Compound, Space group, System, Theory, Remark, Formation energy E_f [eV]
monoclinic Sn3Ge7, "Cm, No. 8", "neutral Ge vacancy (site 2 of 7), 30-atom simulation cell, Sn-rich chemical potentials", LDA, doubtful: it includes the strain energy of another functional's geometry, 2.2
tetragonal SrSc2HfGe2, "I4mm, No. 107", "neutral antisite Sc on the Sr sublattice, 30-atom supercell, referenced to the pure elements", r2SCAN, doubtful: it includes the strain energy of another functional's geometry, -0.5
rhombohedral Cd3MgSe4, "R-3m, No. 166", "neutral Se vacancy (next to 6 Cd), 32-atom supercell, referenced to the pure elements", r2SCAN, -, 2.7
trigonal HfWCN, "P3m1, No. 156", "neutral antisite C on the N sublattice, 36-atom supercell, referenced to the pure elements", RPBE, doubtful: it includes the strain energy of another functional's geometry, 1.8
monoclinic BeCd4Zn3Te8, "Pm, No. 6", "neutral Zn vacancy (site 1 of 3), 32-atom supercell, referenced to the pure elements", PET-OMAD-S (machine-learned potential), -, 2.0
rhombohedral AsFe2SbO6, "R3m, No. 160", "neutral O vacancy (2-fold site), 30-atom supercell, referenced to the pure elements", PBE, -, 3.1
anti-Th3P4-type La4Sb3, -, "neutral native La interstitial, 28-atom simulation cell, La-rich chemical potentials", PET-OMat-S (machine-learned potential), -, 2.3
trigonal Mo4SeTe7, "P3m1, No. 156", "neutral Te vacancy (site 1 of 7), 36-atom supercell, referenced to the pure elements", LDA, doubtful: it includes the strain energy of another functional's geometry, 2.9
GeSb2Se4, -, "neutral Ge-on-Sb antisite (site 2 of 2) in a sheet, 28-atom cell, from the pure elements", LDA, doubtful: it includes the strain energy of another functional's geometry, 0.1
orthorhombic Ge3Si7, "Imm2, No. 44", "neutral antisite Si on the Ge sublattice (site 1 of 2), 30-atom simulation cell, Si-rich chemical potentials", SevenNet-0 (machine-learned potential), -, 0.0
triclinic GaAl7N6P2, "P1, No. 1", "neutral N vacancy (site 5 of 6), 32-atom supercell, referenced to the pure elements", PET-OMat-S (machine-learned potential), -, 3.5
Al2PAs, P-4m2, "neutral As vacancy, 32-atom cell, from the pure elements", PBEsol, -, 3.7
cubic Mg3ZnS4, "Pm-3m, No. 221", "neutral Zn vacancy, 32-atom supercell, referenced to the pure elements", PBEsol, -, 2.4
cubic Li4ZnCd3As4, "P-43m, No. 215", "neutral Li vacancy (4-fold site), 24-atom supercell, referenced to the pure elements", PW91, doubtful: it includes the strain energy of another functional's geometry, 1.7
normal spinel Mg2SnO4, "Fd-3m, No. 227", "neutral H interstitial, 28-atom supercell, referenced to the pure elements", PBE, doubtful: it includes the strain energy of another functional's geometry, 1.6
Al5P2As3, R3m, "neutral O interstitial, 40-atom cell, from the pure elements", r2SCAN, -, -2.1